DFT-r2SCAN gives Pt2Ge3Se5 (R-3m, #166) (remark: doubtful) a density of states within about 0.2 eV of the Fermi energy of 0.416 states/eV per atom.